Within r²SCAN, LiAgAl2S4 [Pmn21] is found to have an E_f of -1.19 eV per atom. Within GGA-PBE, CeNiAl₄ [Cmcm] is found to have an E_f of -0.53 eV per atom. alpha-TeI [P-1] was studied in r2SCAN+rVV10, where its E_f equals -0.08 eV per atom. Experimentally, TeI (P-1) has a formation enthalpy of -7.95 kJ/mol (α, 298.15 K, vapour pressure). Tl₂TeCl₆ [P2₁/c] was studied in GGA-PBE, where its E_f equals -0.88 eV per atom. LiLuW2O8 [P2/c] was studied in r2SCANh, where its E_f equals -2.72 eV per atom. KMnCrSe₂ [I-4m2] was studied in r²SCAN, where its E_f equals -0.99 eV per atom. Within r²SCAN, VCrReMn [P4/nmm] (spin polarization neglected) is found to have an E_f of 0.03 eV per atom. BaPdPb6 [I4/m] was studied in r²SCAN, where its E_f equals -0.29 eV per atom. Within r²SCAN, BaMn4GeSe3 [Amm2] is found to have an E_f of -0.68 eV per atom. Li4Cu3PS3 [P3m1] (no spin) was studied in r²SCAN, where its E_f equals -0.68 eV per atom. Within GGA-PBE, SrU₂Se₄ [I-42d] is found to have an E_f of -1.36 eV per atom. Within r²SCAN, LiCuMnS₂ [P2/m] is found to have an E_f of -0.96 eV per atom.